crystal & method & shortest Nb-Nb contact [Å] \\
\hline
Σ25 (430)[001] symmetric tilt grain boundary in bcc Nb & r²SCAN & 2.57 \\